Calculated properties

| Compound | Space group | System | Functional | Result |
|---|---|---|---|---|
| chalcopyrite GaCuSe2 | - | +0.75% (110) biaxial strain | PET-OMat-S+D3(BJ) (machine-learned potential) | lowest optical phonon at the zone centre (negative if imaginary) 55.95 cm⁻¹ |
| Ga2AgV | P4/mmm, #123 | - | PET-OMAD-S (machine-learned potential) | energy of formation -0.10 eV per atom |
| PbSn2GeSe2Te2 | Pm, #6 | -1.6% (001) biaxial strain | DFT-HSE06 | calculated band gap 0.25 eV |
| Nb2LiNaS4 | P-3m1, #164 | - | DFT-r2SCAN | energy of formation -1.49 eV per atom |
| PdTl2ClBr3 | Amm2, #38 | - | r²SCAN+SOC | hole mass (harmonic mean over directions) 0.541 m_e |
| AlLaH6 | Fm-3m, #225 | - | DFT-PBEsol | volume 15.8 Å³ per atom |
| NaH2SI | Pmma, #51 | - | DFT-r2SCAN | density 2.514 g/cm³; mean distance to the nearest neighbour 1.962 Å; lattice constant a 8.040 Å; lattice constant b 4.536 Å; lattice constant c 6.663 Å; mean distance from the Na site to its 10 nearest neighbours 3.396 Å |
| Al2SiO | I-42d, #122 | - | revTPSS | density of states within about 0.2 eV of the Fermi level 0.071 states/eV per atom |
| In4SeS3 | Cm, #8 | - | HSE06+D3(BJ) | bulk modulus 35 GPa |
| HfZr2S4Se2 | Cm | - | DFT (LDA) | energy of formation -1.59 eV per atom |
| MgBa2Se3 | Immm, #71 | - | LAK | calculated smallest direct gap 2.690 eV |
| Al2GeS | I-42d, #122 | -1% (110) biaxial strain | SG4 | energy relative to the unstrained cell 1.939 meV/atom; mean in-plane stress, positive in tension -1.381 GPa |